{"compound": "Pb₄CdSe₂Te₃", "space_group": "No. 8", "method": "HSE06 hybrid DFT", "calculated VBM–CBM gap [eV]": 0.9}
{"compound": "LaRuRhAs₂", "space_group": "No. 119", "method": "SOGGA11", "N(E) within ~0.4 eV of EF [states/eV per atom]": 0.599}